Calculated properties

transition-state theory on optB88-vdW//r2SCAN+rVV10 (no better than guessing on published processes) gives the initial uptake of tricarbonyl(trimethylenemethane)ruthenium after the inhibitor butanal (100 Pa; a layer with a one-molecule gap in each cell wherever it stays) on clean Ru(0001) vs. methylated amorphous SiO2 as a proxy for SiOCH, with Si-CH3 and OH densities of 2.8 and 1.4 nm⁻² (precursor partial pressure 10 Pa) (remark: r2SCAN+rVV10 missed its lab check on sticking probabilities; first steps on ideal surfaces, not a film's selectivity; one patch of a glass that a learned potential made; the slab may have a lower form; this approach missed its lab check on selectivity; uptake on Ru(0001) is rough; uptake on SiOCH may be too low) a log10 of the uptake rate on Ru(0001) over that on SiOCH (150 °C) of 4.2.